Simulation summary

monoclinic Ti2P2As3Cl3 [Cm, monoclinic] was studied in rVV10, where its density of states within about 0.2 eV of the Fermi level equals 0.550 states/eV per atom.

tetragonal La2FeCoSi2 [P-4m2, tetragonal] (-1% biaxial strain in the (100) plane) was studied in DFT-LDA, where its density of states within about 0.2 eV of the Fermi level equals 0.511 states/eV per atom.